DFT results

At the DFT-r2SCAN level, PdCrGe in P-62m, hexagonal shows an incompressibility of 133 GPa.

At the DFT-r2SCAN level, Mn2AcSi2 in I4/mmm, tetragonal shows a mean atomic volume of 20 Å3/atom.

At the r2SCAN+U level, TiEuPrO4 in Pc, monoclinic shows a volumetric mass density of 6.92 g/cm³.

According to r2SCAN+rVV10, La2SiN2S2 in P-1, triclinic has a formation energy per atom of -1.9 eV per atom.

According to DFT-r2SCAN, Be2Rh3Li14H11 in I4mm, tetragonal has a volumetric mass density of 2.57 g/cm³, an energy above the convex hull of competing phases of 33 meV/atom, a cohesive energy (E_coh) of 2.80 eV per atom and an electronic DOS g(EF) of 0.18 per eV per atom.

According to DFT-r2SCAN, Mo2ZnO6 in P1, triclinic has a mean atomic volume of 12 Å3/atom.

At the DFT-r2SCAN level, Ga4RuCo2 in P4/mmm, tetragonal shows a magnetic moment of 0.1 μB per atom.

According to DFT-r2SCAN, HfPdO4 in P2/m, monoclinic has a formation energy per atom of -2.1 eV per atom.

According to DFT-r2SCAN, GaRuO3 in P2/c has a formation energy per atom of -1.5 eV per atom.

At the DFT-r2SCAN level, HfCuY2O6 in Ibca, orthorhombic shows a largest site-resolved magnetic moment of 0.66 μB, a Js of 0.00 T and a lowest energy among non-FM spin configurations, referenced to FM of -2 meV per magnetic atom.

According to r2SCAN+rVV10, HfScYSe5 in P21/c, monoclinic has a magnetic moment of 0.0 μB per atom.

At the DFT (LDA) level, PtNi4Co3 in P4/mmm, tetragonal shows an incompressibility of 263 GPa.